Calculated properties

α-VO(TeO3)
functional: r2SCAN+U and HSE06
highest polar longitudinal optical phonon frequency: 872 cm⁻¹

CuPt-ordered Ga2AsP
functional: r2SCAN meta-GGA
highest polar longitudinal optical phonon frequency: 378 cm⁻¹

monoclinic AsOF [Cc]
functional: r2SCAN and r2SCAN+rVV10
highest polar longitudinal optical phonon frequency: 842 cm⁻¹

tetragonal Sr2CuCrO3S [P4/nmm]
functional: r2SCAN and HSE06
highest polar longitudinal optical phonon frequency: 704 cm⁻¹

sillenite Bi12TiO20
functional: r2SCAN meta-GGA
highest polar longitudinal optical phonon frequency: 688 cm⁻¹

Ag2SiTe3 [Cc]
functional: r2SCAN and r2SCAN+rVV10
highest polar longitudinal optical phonon frequency: 382 cm⁻¹

cubic Ba2GaTaO6 [Fm-3m]
functional: r2SCAN meta-GGA
highest polar longitudinal optical phonon frequency: 671 cm⁻¹

orthorhombic Rb3Al2(PO4)3 [Cmc21]
functional: r2SCAN meta-GGA
highest polar longitudinal optical phonon frequency: 1232 cm⁻¹

orthorhombic Ag2SnSeS2 [Cmc21]
functional: r2SCAN and r2SCAN+rVV10
highest polar longitudinal optical phonon frequency: 381 cm⁻¹

CrB2O6 [Ibam]
functional: r2SCAN meta-GGA
remark: has imaginary modes
highest polar longitudinal optical phonon frequency: 1353 cm⁻¹

monoclinic K2MnF5·H2O [P21/m]
functional: r2SCAN+U and HSE06
highest polar longitudinal optical phonon frequency: 3613 cm⁻¹

tetragonal CaCoFeF6 [P42nm]
functional: r2SCAN+U and HSE06
highest polar longitudinal optical phonon frequency: 529 cm⁻¹